r²SCAN gives a Zn dopant on a Ti site in TiRu (space group Pm-3m) (chemical potentials bounded by the elemental phases or spontaneous vacancy formation, competing compounds not considered) (remark: not checked against measurements; may not be converged with the cell's size) a heat of solution of bulk zinc at the Ru-rich limit of -0.72 eV and a heat of solution of bulk zinc at the Ti-rich limit of 0.97 eV.

RPBE on r2SCAN geometries predicts that a Na dopant on a Pt site in Al2Pt (space group Fm-3m) (chemical potentials bounded by the elemental phases or spontaneous vacancy formation, competing compounds not considered) (remark: not checked against measurements) has a heat of solution of bulk sodium at the Pt-rich limit of 4.45 eV and a heat of solution of bulk sodium at the Al-rich limit of 1.81 eV.

r²SCAN gives amorphous ZrB2 with one added Ga atom (initially placed in the largest voids and relaxed, averaged over sites) (remark: not checked against measurements; a learned potential made the glass) a solution energy relative to bulk Ga of 0.69 eV.

r²SCAN gives one C atom captured by the N monovacancy in NbN (space group P-6m2) (C coordinated by 6 Nb and 2 N, vacancy formation energy included, C referenced to diamond and removed N to elemental N) (remark: not checked against measurements) a solution energy without ZPE correction of 1.79 eV.

PBEsol on r2SCAN geometries predicts that amorphous Cu50Ta50 with one added Ge atom (initially placed in the largest voids and relaxed, averaged over sites) (remark: not checked against measurements; a learned potential made the glass) has a solution energy relative to bulk Ge of -0.34 eV and a saddle-point energy of the lowest-barrier hop relative to bulk Ge of 0.53 eV.

PBEsol on r2SCAN geometries gives a Zr dopant on a W site in WC (space group P-6m2) (chemical potentials bounded by the elemental phases or spontaneous vacancy formation, competing compounds not considered) (remark: not checked against measurements; may not be converged with the cell's size) a heat of solution of bulk zirconium at the W-rich limit of 1.08 eV and a heat of solution of bulk zirconium at the C-rich limit of 0.59 eV.

r2SCAN+rVV10 on r2SCAN geometries predicts that an extra tin atom in organosilicate glass (SiCOH) with one methyl group per three Si (charge state 0, ground-state site in each structural model, averaged over models) (remark: not checked against measurements; the glass is a bond-switching model) has a solution energy relative to bulk Sn of 2.17 eV and a solution energy referenced to the isolated Sn atom of -1.22 eV.

optB86b-vdW on r2SCAN geometries predicts that interstitial Ge in TiSi (space group Pnma) (remark: not checked against measurements; it pushes an atom of Si off its site) has a solution energy of Ge relative to bulk Ge of 4.10 eV.